Computed values

compound & case & method & remark & adsorption energy for molecular (undissociated) adsorption, negative if favorable [eV] \\
\hline
(0001)-oriented hexagonal La$_{2}$O$_{3}$ with a hydroxyl-terminated surface carrying 10.0 OH sites per nm² & HfCl4 adsorbed, 1.20 nm² supercell & rev-vdW-DF2//r2SCAN+rVV10 & not checked against measurements; includes a rearrangement of the surface; the slab has a lower form; the surface has many forms, and lower ones may exist & -3.44 \\
bare Ru(0001) & methanethiol adsorbed, 1.01 nm² cell & RPBE//r2SCAN+rVV10 & not checked against measurements & -0.71 \\